Calculated properties

When ZnO (P63mc) with Re on 2.78% of the Zn sites (1.2×10²¹ cm⁻³) (periodic array of neutral dopants, at the undoped r2SCAN lattice, site symmetry 1, no spin-orbit coupling) is calculated with TASK on r2SCAN geometries (remark: not checked against measurements; another form is close in energy, and other methods may prefer it), the calculated mean energy of the lowest majority-spin Re d level in the gap (above the valence band edge) is 0.27 eV, the calculated bottom of the lowest majority-spin Re d level in the gap (above the valence band edge) is 0.26 eV, the calculated top of the lowest majority-spin Re d level in the gap (above the valence band edge) is 0.29 eV, the filling of the lowest majority-spin Re d level in the gap is 100 % and the share on Re of the lowest majority-spin Re d level in the gap is 60 %.